Calculated properties

We ran r2SCAN on N substituting for O (site 1 of 3) in WO3 in Pbcm (1 in 24) and found that its substitution energy is 4.8 eV.

When a Pb atom occupying a Cd lattice site in chalcopyrite CdGeAs2 in I-42d (1/8 substitution) is calculated with r2SCAN, the substitution energy is 1.4 eV.

When a Li atom occupying a Ru lattice site in L12 Ru3Nb (1/24 substitution) is calculated with MS-B86bl (remark: doubtful: it includes the strain energy of another functional's geometry), the substitution energy is 1.0 eV.

When a Zr atom occupying a Hf lattice site (14-fold site) in AuFe2Hf5 in I4/mcm (1/20 substitution) is calculated with r2SCAN, the substitution energy is 0.1 eV.

When a Fe atom occupying a Cu lattice site (site 2 of 2) in Al9Cu2Ag2Ni2 in P3m1 (1/6 substitution) is calculated with LDA (remark: doubtful: it includes the strain energy of another functional's geometry), the substitution energy is -0.8 eV.

We ran r2SCAN on a vanadium atom occupying a Ta lattice site in Pd9Ta2Te in P4/mmm (1/4 substitution) and found that its substitution energy is 0.5 eV.

When P substituting for Se in a sheet of Sn2Te2Se (1 in 7) is calculated with PET-MAD-S 1.6 (machine-learned potential), the substitution energy is 0.9 eV.

When a Sb atom occupying a S lattice site (4-fold site) in Ta2MgS4 in Imm2 (1/20 substitution) is calculated with PBEsol, the substitution energy is 3.0 eV.

When a Ga atom occupying a Sn lattice site in Sn2Li2Se3 in P-1 (1/10 substitution) is calculated with HSE06 (remark: doubtful: it includes the strain energy of another functional's geometry), the substitution energy is 0.7 eV.

When a Cd atom occupying a Tl lattice site in TlPd2Se3 in P-3m1 (1/6 substitution) is calculated with HSE06 (remark: doubtful: it includes the strain energy of another functional's geometry), the substitution energy is 0.6 eV.

We ran PBEsol on a Bi atom occupying a Pb lattice site in PbCaSr2Se4 in P2/m (1/4 substitution) and found that its substitution energy is 1.6 eV.

When an As atom occupying a N lattice site in Zr4BN2 in P2_1/m (1/8 substitution) is calculated with r2SCAN+D3(BJ)-ATM, the substitution energy is 3.4 eV.

We ran r2SCAN on a Sc atom occupying a Ta lattice site in Al2Ta3C in P4_132 (1/12 substitution) and found that its substitution energy is 0.1 eV.

When a Fe atom occupying a Ge lattice site in Sr3Ga3Ge2TaO14 in P321 (1/4 substitution) is calculated with r2SCAN, the substitution energy is 2.3 eV.

We ran PBEsol on a Bi atom occupying a Sn lattice site in Sn2CoTa6 in P31m (1/6 substitution) and found that its substitution energy is 1.2 eV.

We ran r2SCAN+D3(BJ) on a Ta atom occupying a Hf lattice site (next to 3 Se and 3 Te) in TiHf3Se4Te4 in P3m1 (1/9 substitution) and found that its substitution energy is 2.1 eV.

We ran r2SCAN on a Zn atom occupying a Mg lattice site (4-fold site) in Mg2Ge3O8 in P6_3mc (1/4 substitution) and found that its substitution energy is 2.6 eV.

When a Re atom occupying a Si lattice site in Mg2SiO4 in Cmc2_1 (1/6 substitution) is calculated with HSE06 (remark: doubtful: it includes the strain energy of another functional's geometry), the substitution energy is 4.7 eV.

We ran LDA on Cd substituting for In in Au6In in P4/mmm (1 in 4) (remark: doubtful: it includes the strain energy of another functional's geometry) and found that its substitution energy is 0.1 eV.

When a Sn atom occupying a Ge lattice site (12-fold site) in Ta8Ge5 in R-3m (1/10 substitution) is calculated with r2SCAN+SOC (remark: doubtful: it includes the strain energy of another functional's geometry), the substitution energy is 1.3 eV.

When a Ge atom occupying a Ga lattice site (site 2 of 4) in Al2Ga4P3Sb3 in P3m1 (1/12 substitution) is calculated with r2SCAN+SOC (remark: doubtful), the substitution energy is 1.2 eV.

We ran MACE-MPA-0 (machine-learned potential) on a Li atom occupying a Zn lattice site in ZnRh3 in I4/mmm (1/8 substitution) and found that its substitution energy is 0.4 eV.

We ran PBEsol on a Sn atom occupying a Bi lattice site in BiCu4P10 in R3m (1/4 substitution) and found that its substitution energy is -0.7 eV.

When S substituting for N in Nb2WCN2 in P-6m2 (1 in 8) is calculated with PET-MAD-S 1.6 (machine-learned potential), the substitution energy is 2.0 eV.